{"formula": "the reaction CHCHCHCC* → CCHCHCC* + H* on Mo(111)", "xc": "RPBE//rev-vdW-DF2", "reaction barrier measured from the adsorbed reactant [eV]": 0.73}
{"formula": "CHCHC(ads) → CHC(ads) + CH(ads) on Ru(10-15)", "xc": "optB88-vdW//rev-vdW-DF2", "remark": "the same calculation in rev-vdW-DF2 missed its lab check", "reaction barrier measured from the adsorbed reactant [eV]": 1.34}